Calculated properties

Task: estimate the ωB97X-D3(BJ) result for gaseous SiMe2(OiPr)⁻ (singlet, anion of: isopropoxodimethylsilicon).
Answer: q_Hirshfeld(Si) -0.09 e, least positive partial charge on a single methyl ligand from Hirshfeld population analysis -0.27 e, highest Hirshfeld charge on any one methyl ligand -0.26 e and Hirshfeld charge of the isopropoxy group -0.37 e